Calculated properties

RPBE ΔSCF on r2SCAN+rVV10 geometries gives a surface Co atom (bonded to 9 Co, and to C and Al of the adsorbate; 0.1 Å above the adsorbate-free surface's top heavy atom) beside the adsorbed product of the step AlMe* → Al* + Me* (earlier: AlMe3 monomer dissociates at its bond to Me, then the fragment gives Me to the face) on pristine cobalt (0001) substrate (areal coverage of 1.19 per square nanometer) (remark: its lab check passed, but had no case like this; its calibration, in a metal, may not carry over; the product may have lower forms; about the mean of a spin-split line) a Co 2p3/2 binding energy (referenced to the Fermi level, calibrated to one measured line) of 778.10 eV.